Simulation summary

Calculations on trigonal LuCuMg₃S₅ [No. 156] with HSEsol yield a calculated lowest direct bandgap of 2.26 eV, a calculated density of 4.29 g/cm³ and a decomposition energy (negative if stable) of 51 meV per atom.

Calculations on tetragonal AgPN₂ [No. 122] with HSE06 yield a calculated electronic band gap of 3.37 eV.